When La$_4$PN$_3$ [Pm-3m, no. 221] is calculated with PET-OMAD-S (machine-learned potential) (remark: doubtful: the cell and its end members may not have kept one structure), the ΔH$_{mix}$ relative to LaN (Fm-3m) and LaP (Fm-3m) is 164.3 meV/atom.